In experiments on Fe2O3 (haematite, R-3c), the mean surface energy is 1.357 J/m² (surface free energy in vacuo). Calculations on ferric oxide(0001) (R-3c, No. 167) (6.6 Å film) with rigid-ion Morse (force field) yield a γ_surf of 3.59 J/m².